Calculated properties

Formula & Space group & Case & Theory & Remark & Maximum spin magnetic moment on a single atom [μ_B] \\
\hline
LiRuBi2O6 (lithium ruthenium bismuth oxide) & P21/c, #14 & - & vdW-DF2 & not the ground state; doubtful: the moment doesn't fit the electron count, so bands are partly filled on this k-mesh & 1.683 \\
alpha-quartz SiO2 & P3221 & Nb substituting for Si, 1 in 9 & TASK & doubtful: differences from other cells or methods may come from unequal k-meshes, smearings or other settings & 0.757 \\